PBE+D3(BJ) gives the neutral W vacancy (V_W) (site 1 of 2) in WMoS3Se (No. 156) (36 atoms per supercell) a computed energy separation between the highest filled and lowest empty states of 0.000 eV.

rev-vdW-DF2 predicts that Bi incorporated on the Mo sublattice (Bi_Mo) in ordered W0.5Mo0.5Te2 (No. 187) (doped at 1 in 4, biaxially strained by -1.5% in the (0001) plane) has a computed energy separation between the highest filled and lowest empty states of 0.000 eV.

r²SCAN gives the neutral Sn vacancy (V_Sn) in Mg2SnSiN4 (No. 82) (32 atoms per supercell) a computed energy separation between the highest filled and lowest empty states of 0.775 eV.

revPBE+D3(BJ) gives P incorporated on the Se sublattice (P_Se) in BiSb3SeTe5 (No. 8) (sublattice concentration 1/4) a computed energy separation between the highest filled and lowest empty states of 0.000 eV.